Computed values

Crystal; Space group; System; Method; Theoretical band-gap energy [eV]
Hf2Lu2O5Se2; I4/mmm; -; hybrid DFT (HSE06); 3.2
Al5In2As6Sb; R3m; -; hybrid DFT (HSE06); 0.4
In3NAs2; P3m1; +3% uniaxial strain along [0001]; optB88-vdW; 0.0
LaInS2; R-3m; -; HSE03; 2.0